With rev-vdW-DF2, we obtain for Pt3S2Se2Te2 in P3m1, no. 156 (+1.5% [11-20] uniaxial strain) an electronic density of states near the Fermi level (within about 0.2 eV) of 0.332 states/eV per atom, an elastic strain energy of 1.704 meV/atom and a uniaxial stress (tension positive) of 1.738 GPa.
Calculations on Ag5Si in Amm2 (+2% uniaxial strain along [100]) with GGA-PBEsol yield an electronic density of states near the Fermi level (within about 0.2 eV) of 0.315 states/eV per atom, an elastic strain energy of 1.702 meV/atom and a uniaxial stress (tension positive) of 1.786 GPa.
With HSE03, we obtain for UCo5Si3 (uranium cobalt silicide) in P4/mmm, no. 123 an electronic density of states near the Fermi level (within about 0.2 eV) of 0.372 states/eV per atom, a spin polarisation near the Fermi level of -0.93 % and a maximum local spin moment of 2.072 μB.
With AM05, we obtain for InP3N4 in Cm an electronic density of states near the Fermi level (within about 0.2 eV) of 0.235 states/eV per atom.
With LDA, we obtain for Nb5Cr in Cmmm an electronic density of states near the Fermi level (within about 0.2 eV) of 1.265 states/eV per atom.
Calculations on Sc2Au in I4/mmm with LDA yield an electronic density of states near the Fermi level (within about 0.2 eV) of 1.874 states/eV per atom and an average electron speed at the Fermi level of 2.113 10⁵ m/s.
With GGA-PBEsol, we obtain for In3Sn4 in C2/m an electronic density of states near the Fermi level (within about 0.2 eV) of 0.516 states/eV per atom.
Calculations on Hf2Si (hafnium silicide) in P-62m, no. 189 with r²SCAN yield an electronic density of states near the Fermi level (within about 0.2 eV) of 0.376 states/eV per atom, a Hill shear modulus of 91.33 GPa, a modulus of elasticity (Hill average) of 226.5 GPa, an E − E(I4/mcm) of 76.48 meV/atom, a polycrystalline Poisson's ratio ν (Hill average) of 0.240 and a polycrystalline longitudinal sound velocity of 4.862 km/s.
With LDA (VWN), we obtain for SrMgAg5 in I-4m2 an electronic density of states near the Fermi level (within about 0.2 eV) of 0.387 states/eV per atom.
Calculations on Zr2VS4Se2 in P3m1 with r2SCAN+rVV10 yield an electronic density of states near the Fermi level (within about 0.2 eV) of 0.241 states/eV per atom, a spin polarisation near the Fermi level of 13.90 % and a maximum local spin moment of 1.207 μB.
Calculations on Ag3CuAl6 intermetallic in P3m1, no. 156 with GGA-PBEsol yield an electronic density of states near the Fermi level (within about 0.2 eV) of 0.297 states/eV per atom.
Calculations on PtV2S6 (platinum vanadium sulfide) in C2/m, no. 12 (+1% [010] uniaxial strain) with HSE06+D3(BJ) yield an electronic density of states near the Fermi level (within about 0.2 eV) of 0.144 states/eV per atom.
With OFR2, we obtain for AgCO3 in R-3c, no. 167 (biaxially strained by +3% in the (0001) plane) an electronic density of states near the Fermi level (within about 0.2 eV) of 0.477 states/eV per atom, an elastic strain energy of 7.248 meV/atom and a mean in-plane stress (negative in compression) of 3.649 GPa.
With r²SCAN, we obtain for Ca2TiRh3 intermetallic in R-3m, no. 166 (biaxially strained by +1.2% in the (11-20) plane) an electronic density of states near the Fermi level (within about 0.2 eV) of 0.767 states/eV per atom, an elastic strain energy of 3.033 meV/atom and a mean in-plane stress (negative in compression) of 2.326 GPa.
With LDA, we obtain for V3Pd2Pt intermetallic in P4/mmm, no. 123 (+2.4% uniaxial deformation along [110], cell otherwise fixed) an electronic density of states near the Fermi level (within about 0.2 eV) of 0.937 states/eV per atom.
With N12, we obtain for Zr2SbP in P63/mmc an electronic density of states near the Fermi level (within about 0.2 eV) of 0.233 states/eV per atom.